DFT results

compound & symmetry & functional & result \\
\hline
Ba4Mn3PuO12 & C2/m & r2SCAN+U & electron density-of-states effective mass 8.7 mₑ; electron effective density of states (Nc) at 300 K 6.4e+20 cm^-3; energy separation to the next conduction band of the same spin 0.10 eV; hole mass 7.1 mₑ; density of states effective mass of holes 6.3 mₑ; effective density of states at the valence band edge at 300 K 4e+20 cm^-3 \\
Bi7O5F11 & C2 & DFT-r2SCAN & electron density-of-states effective mass 1.3 mₑ; electron effective density of states (Nc) at 300 K 3.5e+19 cm^-3; gap to the next-higher conduction band 0.26 eV; hole mass 8.3 mₑ; density of states effective mass of holes 16 mₑ; effective density of states at the valence band edge at 300 K 1.5e+21 cm^-3 \\